Computed values

With PBEsol, we obtain for a (211)-oriented surface of cubic PaAu2Sn (space group Fm-3m) a work function of 3.97 eV.

Calculations on the (10-14) surface of Nb3BN (space group R-3) with r2SCAN yield a work function of 2.96 eV.

Calculations on a (110)-oriented surface of orthorhombic platinum digermanide (PtGe2) (space group Pnnm) with r2SCAN yield a work function of 4.44 eV.

With r2SCAN, we obtain for a (010)-oriented surface of monoclinic Tm5Pb3Ge (space group C2/m) a work function of 4.73 eV.

With r2SCAN, we obtain for the (11-3) surface of Sc5As2Te4 (space group P2/m) a work function of 4.02 eV.

With r2SCAN, we obtain for a (100)-oriented surface of NaCl-type tin monophosphide a work function of 4.35 eV.

Calculations on a (0001)-oriented surface of hexagonal LiSiC (space group P63/mmc) with r2SCAN yield a work function of 2.86 eV.

With r2SCAN, we obtain for a (001)-oriented surface of orthorhombic NaLi2Zr3Se4S2 (space group Fddd) a work function of 3.59 eV.